DFT results

Compound & Symmetry & Case & Theory & Remark & Result \\
\hline
pristine Ir(111) & - & ordered monolayer of the phosphonic acid C12H27O3P (R-PO(OH)2 → RPO3* + H2, R = dodecyl), 4.49 molecules per nm², 2 per cell & optB88-vdW on rev-vdW-DF2 geometries & this kind of calculation missed its lab check; such changes were mostly too negative; noisy by about 0.05 eV & work function difference (coated minus uncoated) -1.77 eV \\
a-In–Ga–Zn–O with cation ratio In:Ga:Zn = 10:1:1 & - & O atom (bonded to 2 In and 1 Ga; 2.89 Å from the defect) at an O vacancy with one H 2.6 Å away (charge -1; as H on metal; the missing O was bonded to 3 In; the metals nearest to the vacant site are In at 1.9 Å, In at 2.2 Å, In at 2.3 Å, In at 2.9 Å and Zn at 3.2 Å) & LAK on r²SCAN geometries & such values missed their lab check; a learned potential made the glass; it may ionize in a larger cell; metals trap two of the electrons, and in HSE06 such forms are almost never as stable as charge +1 & nuclear quadrupole coupling constant C_Q of ¹⁷O 3.44 MHz \\
non-crystalline HfO$_{2}$ bearing 6.7 OH nm⁻², then with Cl in place of OH at 6.7 nm⁻² & - & recoil ejection of HfCl from the surface, kick along the outward normal to the group HfCl as a whole, which has 2 Hf-O and 3 Hf-Cl bonds to the surface and whose Hf lies 2.37 Å below the highest atom, 1.19 nm² cell at 0 K, one trajectory after a recoil of 15.26 eV & r²SCAN molecular dynamics & a learned potential made the glass & polar ejection angle θ of HfCl$_{2}$O at the moment of escape 22 degrees; translational kinetic energy of HfCl$_{2}$O parallel to the surface at the moment of escape 0.24 eV; rotational and vibrational kinetic energy of HfCl$_{2}$O on leaving the surface 0.43 eV; slab kinetic energy as HfCl$_{2}$O clears the surface 2.64 eV; max atomic displacement (slab atoms, at the time of HfCl$_{2}$O escape) 1.11 Å \\
reaction Mo(cyclo[CCHCHCHCH])(Cp)* → Mo(Cp)* + cyclo[CCHCHCHCH]* on Mo/Si-terminated tetragonal MoSi2(110) & - & - & r²SCAN+rVV10//rev-vdW-DF2 & the same calculation in rev-vdW-DF2 missed its lab check; an adsorbate's ring lies on the surface, and has nearly left its metal; the saddle has no imaginary mode on a rigid slab & reaction barrier measured from the adsorbed reactant 0.80 eV \\
am-Ta$_{2}$O$_{5}$ with a surface OH concentration of 4.7 per nm² & - & surface Ta atom (bonded to 5 O, and to N of the adsorbate; 3.7 Å below the adsorbate-free surface's top heavy atom) beside intact adsorbed SiMe3(NMe2), coverage 0.79 per nm² & HSE06 ΔSCF on r²SCAN+rVV10 geometries & its lab check passed, but had no case like this; one small patch, and a learned potential made the glass; the surface is metastable, as it has a lower form; at best metastable, as a reacted form is lower; less sure for a transition metal in a compound & Ta 4f7/2 core-level shift with respect to the substrate line -0.31 eV \\
ordered In$_{0.125}$Al$_{0.875}$N & Cm & substitutional Sr impurity at the Al site, an ordered alloy, on the 2a site with 4 N neighbours at a mean 1.91 Å & r²SCAN with HSE06 band edges + a polaron self-interaction correction & the host's gap may be too narrow; this method missed its lab check & charge-state transition level (0/-) referenced to the VBM 1.41 eV; charge-state transition level (0/-) under the CBM 3.12 eV \\
initially bare Rh(111), after adsorbing 1.3 N per nm² & - & removal of one surface atom as Rh(g), 0.75 nm² cell & rev-vdW-DF2//r²SCAN+rVV10 & not checked against measurements; an upper bound; its electronic state is in doubt; r2SCAN+rVV10's magnetism here may be an artefact & E$_{rem}$, lowest value among the sites found, any ligands sourced from the surface 7.77 eV \\
a Si vacancy near the interface of SiO2 on 4H-SiC(11-20) & - & 2.3 Å into the 4H-SiC from interface 1, at a site bonded to 4 C & r²SCAN & one site in one model; the defect moves or rebonds away from this site; the same calculation in HSE06 missed its lab check & defect effective U parameter centered on charge state -2 0.47 eV \\